Mg6Pd2AlGa (Pmm2) was studied in HISS+SOC (remark: doubtful: it includes the strain energy of another functional's geometry), where its mixing enthalpy with respect to Pmmn Mg3PdGa and Pmmn Mg3PdAl equals 0.977 meV per atom.